MgMn2Cl6 (C2/m), sheet, 1 layer thick by r2SCAN+rVV10 (remark: not the ground state) → net spin moment 1.11 μB/atom
Mg2LaAg (F-43m), Au substituting for Mg (next to 4 Ag and 4 Mg), 1 in 16 by PET-OMat-S (machine-learned potential) (remark: doubtful) → substitution energy -0.44 eV